Zr₂Se(100)/TiAl₃(112); r²SCAN+rVV10; separation work: 1.80 J/m²; d_min (film–substrate): 2.51 Å; contact potential difference: -0.251 eV
bilayer Nb2PdS6; r²SCAN+rVV10 (remark: this method failed a lab check: work of separation); interfacial work of separation: 0.347 J/m²
a-Nb₀.₇Zr₀.₃O₂.₃₅ on top of 4H-SiC; r2SCAN (remark: a learned potential made the glass); density ρ of the insulating film: 3.80 g/cc; electronic dielectric constant of the gate insulator: 3.67
Al₀.₂₅Ga₀.₇₅As₀.₀₆₂₅P₀.₆₂₅Sb₀.₃₁₂₅/In₀.₃₁₂₅Al₀.₆₈₇₅As₀.₁₂₅P₀.₈₇₅ on GaAs(001); HSE06 with spin–orbit coupling; conduction band offset (second layer relative to the first layer): -0.258 eV; valence band offset (first layer relative to the second layer): 0.756 eV; computed bandgap of the first layer: 1.56 eV; computed bandgap of the second layer: 2.06 eV
Pr₂O₂Se(0001) on top of RuSi(100); r²SCAN+rVV10 with HSE06 band edges (remark: 4f levels left out); valence band offset (film relative to the substrate): -1.33 eV; conduction band offset (film relative to the substrate): 0.978 eV
Pb₂O₃(100) on top of BaMg₂Sb₂(101̄1); r²SCAN+rVV10 with HSE06 band edges; valence band offset (film relative to the substrate): -1.88 eV; conduction band offset (film relative to the substrate): -1.06 eV
Ta₂C(101̄0)/CuInO₂(011̄2); r²SCAN+rVV10 (remark: this method failed a lab check: work of separation); separation work: 3.56 J/m²
Cd0.4375Mg0.5625S/MgSe on MgS0.75Te0.25(001); HSE06 with spin–orbit coupling; conduction band offset (second layer relative to the first layer): 0.579 eV; valence band offset (first layer relative to the second layer): -0.220 eV; computed bandgap of the first layer: 3.18 eV; computed bandgap of the second layer: 3.53 eV